compound, symmetry, system, theory, result
Mn2Ge, P63/mmc, +4.5% shear strain between [0001] and [11-20], r2SCAN, mean nearest-neighbour distance 2.515 angstrom; shortest Ge–neighbor distance in the first coordination shell 2.451 angstrom; distance from germanium to the furthest atom in its first coordination sphere 2.830 angstrom
Zr2Ir, I4/mcm, +4.5% shear strain between [100] and [001], r2SCAN, mean nearest-neighbour distance 2.760 angstrom; shortest Zr–neighbor distance in the first coordination shell 2.760 angstrom; distance from zirconium to the furthest atom in its first coordination sphere 3.766 angstrom
TaNi2, P6/mmm, on the lattice of MoNi2, r2SCAN, mean nearest-neighbour distance 2.402 angstrom; average distance from the Ta site to its 14 nearest neighbors 2.641 angstrom
Ag1 Al1 Au2, C2/m, in the unit cell of Au2AgZn, PBEsol, mean nearest-neighbour distance 2.672 angstrom; average distance from the Al site to its 12 nearest neighbors 2.850 angstrom